Computed values

Crystal	System	Functional	Remark	BDE(0 K) [eV]
cleavage of the Ti(NH$_{2}$)$_{2}$–Cl bond in gas-phase TiCl(NH$_{2}$)$_{2}$	-	CCSD(T)//ωB97X-D3(BJ)	not checked against measurements	5.15
the gas-phase dissociation SiHClBr2 → SiClBr2 + H	-	CCSD(T)//ωB97X-D3(BJ)	not checked against measurements	3.82
gas-phase dissociation HfCp(OH)3 → HfCp(OH)2 + OH	-	B2GP-PLYP-D3(BJ)//ωB97X-D3(BJ)	not checked against measurements	5.38
gas-phase dissociation SnMe2(NH2)2 → SnMe2(NH2) + NH2	-	r2SCAN-D4//ωB97X-D3(BJ)	not checked against measurements	2.94
the gas-phase dissociation AlMe(OMe) → Al(OMe) + CH3	-	PBE0-D3(BJ)//ωB97X-D3(BJ)	not checked against measurements	1.47
loss of NH$_{3}$ from HfF$_{4}$(NH$_{3}$) to give HfF$_{4}$ in the gas phase	-	CCSD(T)//ωB97X-D3(BJ)	not checked against measurements	1.03
gas-phase dissociation SnCl3(acac) → SnCl3 + acac	acac: acetylacetonato	B2GP-PLYP-D3(BJ)//ωB97X-D3(BJ)	not checked against measurements	3.22
the gas-phase dissociation CoFCl2 → CoCl2 + F	-	B2GP-PLYP-D3(BJ)//ωB97X-D3(BJ)	not checked against measurements	2.62
the gas-phase dissociation Ta(NtBu)(NH2)2 → Ta(NH2)2 + NtBu	-	r2SCAN-D4//ωB97X-D3(BJ)	not checked against measurements	6.02
the gas-phase dissociation TaF5(thf) → TaF4(thf) + F	thf: tetrahydrofuran	ωB97M-V//ωB97X-D3(BJ)	not checked against measurements	6.32
the gas-phase dissociation PFCl2 → PCl2 + F	-	r2SCAN-D4//ωB97X-D3(BJ)	not checked against measurements	4.91
gas-phase dissociation W(iPr)Cl5 → WCl5 + iPr	-	r2SCAN-D4//ωB97X-D3(BJ)	not checked against measurements	0.77
the gas-phase dissociation RuBr2(CO)4 → RuBr(CO)4 + Br	-	r2SCAN-D4//ωB97X-D3(BJ)	not checked against measurements	2.62
the gas-phase dissociation AuCl(CNMe) → Au(CNMe) + Cl	CNMe: methyl isocyanide	r2SCAN-D4//ωB97X-D3(BJ)	not checked against measurements	4.84
the gas-phase dissociation ZrMeF3 → ZrMeF2 + F	-	CCSD(T)//ωB97X-D3(BJ)	not checked against measurements	6.90
gas-phase dissociation Ta(CH2Ph)Cl4 → TaCl4 + CH2Ph	-	ωB97M-V//ωB97X-D3(BJ)	not checked against measurements	1.98
the gas-phase dissociation SnMeF2 → SnMeF + F	-	B2GP-PLYP-D3(BJ)//ωB97X-D3(BJ)	not checked against measurements	3.51
cleavage of the In(AsH$_{3}$)–Cl bond in gas-phase InCl(AsH$_{3}$)	-	B2GP-PLYP-D3(BJ)//ωB97X-D3(BJ)	not checked against measurements	4.49
the gas-phase dissociation ZrCp(NH2)3 → Zr(NH2)3 + Cp	-	B2GP-PLYP-D3(BJ)//ωB97X-D3(BJ)	not checked against measurements	4.28
gas-phase dissociation BF3(thf) → BF3 + THF	thf: tetrahydrofuran	B2GP-PLYP-D3(BJ)//ωB97X-D3(BJ)	not checked against measurements	0.71
gas-phase dissociation WF5(NEt2) → WF4(NEt2) + F	-	ωB97M-V//ωB97X-D3(BJ)	not checked against measurements	4.35
cleavage of the SiFCl$_{2}$–H bond in gas-phase SiHFCl$_{2}$	-	PBE0-D3(BJ)//ωB97X-D3(BJ)	not checked against measurements	3.80
the gas-phase dissociation GeCl2I → GeClI + Cl	-	PBE0-D3(BJ)//ωB97X-D3(BJ)	not checked against measurements	2.18
gas-phase dissociation InH2(OEt) → InH2 + OEt	-	ωB97M-V//ωB97X-D3(BJ)	not checked against measurements; a structure keeps a stray imaginary mode	3.28